Ca2O [R-3m]
functional: r2SCAN
cell volume per atom: 21.4 Å³ per atom

KNi₃Se₆ [P3̄1m, no. 162]
functional: r2SCAN+rVV10
cell volume per atom: 24.8 Å³ per atom